First-principles data

Q: What does PBE+D3(BJ) give for 3C-SiC (uniaxial strain ε = -2% along [110])?
A: The strain energy per atom is 6.299 meV/atom and the applied uniaxial stress (σ > 0 for tension) is -10.01 GPa.

Task: estimate the PBE+D3 result for GaAlN₂ (space group #123) ((001)-plane biaxial strain: -2.4%).
Answer: strain energy per atom 14.82 meV/atom and mean in-plane normal stress in the tension-positive convention -11.56 GPa

Q: What does DFT-PBEsol give for MgCdS2 (space group P-4m2) (+1% biaxial strain in the (001) plane)?
A: The strain energy per atom is 0.607 meV/atom and the mean in-plane normal stress in the tension-positive convention is 0.460 GPa.

Task: estimate the DFT-PBEsol result for hcp Mg (space group P63/mmc) (+3% biaxial strain in the (0001) plane) (remark: doubtful).
Answer: strain energy per atom 9.441 meV/atom

Task: estimate the DFT (r2SCAN) result for ceria (CeO₂) (space group #225) ((001)-plane biaxial strain: +1%).
Answer: strain energy per atom 2.862 meV/atom and mean in-plane normal stress in the tension-positive convention 3.954 GPa

Q: What does SCAN give for InAlN₂ (space group #166) (shear strain of +3.38% between the [1-100] and [0001] directions)?
A: The strain energy per atom is 4.592 meV/atom and the τ is 4.327 GPa.

Task: estimate the MACE-MPA-0 (machine-learned potential) result for zinc-blende CdTe (space group F-43m) (+1.2% biaxial strain in the (001) plane).
Answer: strain energy per atom 0.999 meV/atom and mean in-plane normal stress in the tension-positive convention 0.361 GPa

Task: estimate the vdW-DF-cx result for HfPtSi (space group F-43m) (+1.5% biaxial strain in the (111) plane, other dimensions held).
Answer: strain energy per atom 10.72 meV/atom and mean in-plane normal stress in the tension-positive convention 5.940 GPa

Q: What does PET-MAD-S 1.6 (machine-learned potential) give for antifluorite Rb2Se (space group Fm-3m) (+1.2% biaxial strain in the (001) plane)?
A: The strain energy per atom is 0.994 meV/atom and the mean in-plane normal stress in the tension-positive convention is 0.322 GPa.

Q: What does GFN1-xTB (tight binding) give for fcc Ir (space group Fm-3m) (-1.5% biaxial strain in the (001) plane)?
A: The strain energy per atom is 8.315 meV/atom and the mean in-plane normal stress in the tension-positive convention is -6.213 GPa.

Task: estimate the PET-OMat-S (machine-learned potential) result for Ge₂SiC (space group #115) ((001)-plane biaxial strain: +3%, cell clamped out of plane).
Answer: strain energy per atom 20.24 meV/atom and mean in-plane normal stress in the tension-positive convention 6.149 GPa

Q: What does DFT (r2SCAN) give for rhombohedral BaTiO₃ ((0001)-plane biaxial strain: +1%)?
A: The strain energy per atom is 2.238 meV/atom and the mean in-plane normal stress in the tension-positive convention is 3.116 GPa.

Task: estimate the DFT (r2SCAN) result for NaSbF₆ (space group #225) (uniaxial strain ε = -1.5% along [111]).
Answer: strain energy per atom 0.127 meV/atom

Task: estimate the GFN1-xTB (tight binding) result for InGaN2 (space group R3m) (-1.5% uniaxial strain along [0001]).
Answer: strain energy per atom 1.369 meV/atom and applied uniaxial stress (σ > 0 for tension) -1.888 GPa

Q: What does MACE-MPA-0 (machine-learned potential) give for InAlP2 (space group P3m1) (-1.5% biaxial strain in the (0001) plane)?
A: The strain energy per atom is 5.841 meV/atom and the mean in-plane normal stress in the tension-positive convention is -2.692 GPa.

Task: estimate the MACE-MPA-0 (machine-learned potential) result for BaCO₃ (space group #160) (uniaxial strain ε = +3% along [0001]).
Answer: strain energy per atom 1.661 meV/atom and applied uniaxial stress (σ > 0 for tension) 1.131 GPa

Task: estimate the PBEsol+D3 result for delafossite CuAlO₂ (space group #166) ((0001)-plane biaxial strain: +0.5%).
Answer: strain energy per atom 0.557 meV/atom and mean in-plane normal stress in the tension-positive convention 1.738 GPa

Task: estimate the DFT-PBEsol result for zinc-blende InP (space group F-43m) (-1.5% uniaxial strain along [111], other dimensions held).
Answer: strain energy per atom 2.460 meV/atom and applied uniaxial stress (σ > 0 for tension) -1.940 GPa

Task: estimate the DFT-PBEsol result for zincblende AlAs (uniaxial [110] strain of +3%, laterally clamped).
Answer: strain energy per atom 8.070 meV/atom and applied uniaxial stress (σ > 0 for tension) 3.712 GPa

Q: What does PET-OMAD-S (machine-learned potential) give for stishovite (SiO2) (space group P42/mnm) (-1.2% uniaxial strain along [110])?
A: The strain energy per atom is 2.009 meV/atom and the applied uniaxial stress (σ > 0 for tension) is -6.974 GPa.

Q: What does DFT (r2SCAN) give for zincblende AlSb ((001)-plane biaxial strain: +4.5%, cell clamped out of plane)?
A: The strain energy per atom is 42.83 meV/atom and the mean in-plane normal stress in the tension-positive convention is 4.694 GPa.

Q: What does EAM (force field) give for Cu (space group Fm-3m) (-1.6% biaxial strain in the (001) plane)?
A: The strain energy per atom is 1.882 meV/atom and the mean in-plane normal stress in the tension-positive convention is -1.599 GPa.

Q: What does vdW-DF-cx give for B4 ZnO (uniaxial [0001] strain of +2.25%, laterally clamped)?
A: The strain energy per atom is 3.517 meV/atom and the applied uniaxial stress (σ > 0 for tension) is 4.758 GPa.

Q: What does PET-MAD-S 1.6 (machine-learned potential) give for cubic Laves phase SrIr₂ ((001)-plane biaxial strain: -3%)?
A: The strain energy per atom is 20.03 meV/atom and the mean in-plane normal stress in the tension-positive convention is -5.816 GPa.

Q: What does SevenNet-0 (machine-learned potential) give for HfSiC2 (space group P3m1) (-1.6% uniaxial strain along [1-100])?
A: The strain energy per atom is 2.293 meV/atom and the applied uniaxial stress (σ > 0 for tension) is -3.532 GPa.

Task: estimate the PBE+D4 result for body-centered tetragonal In ((110)-plane biaxial strain: +0.5%) (remark: doubtful).
Answer: strain energy per atom 0.349 meV/atom

Task: estimate the PET-MAD-S 1.6+D3(BJ) (machine-learned potential) result for MgZnSe₂ (space group #156) ((0001)-plane biaxial strain: -1%).
Answer: strain energy per atom 1.510 meV/atom and mean in-plane normal stress in the tension-positive convention -1.026 GPa

Q: What does optB88-vdW give for MgGeN2 (space group R3m) (+1.5% biaxial strain in the (0001) plane)?
A: The strain energy per atom is 5.255 meV/atom and the mean in-plane normal stress in the tension-positive convention is 4.079 GPa.

Q: What does WC give for rocksalt NaBr (space group #225) (uniaxial strain ε = +1% along [001])?
A: The strain energy per atom is 0.305 meV/atom and the applied uniaxial stress (σ > 0 for tension) is 0.387 GPa.

Task: estimate the r2SCAN+rVV10 result for perovskite KMgF₃ (space group #221) ((001)-plane biaxial strain: +2.4%, cell clamped out of plane).
Answer: strain energy per atom 7.058 meV/atom and mean in-plane normal stress in the tension-positive convention 4.303 GPa

Q: What does GFN1-xTB (tight binding) give for w-InN ((0001)-plane biaxial strain: -2.4%)?
A: The strain energy per atom is 8.563 meV/atom and the mean in-plane normal stress in the tension-positive convention is -3.362 GPa.

Task: estimate the DFT-PBEsol result for MgZnO₂ (space group #123) ((110)-plane biaxial strain: +2.4%, cell clamped out of plane).
Answer: strain energy per atom 12.16 meV/atom and mean in-plane normal stress in the tension-positive convention 8.215 GPa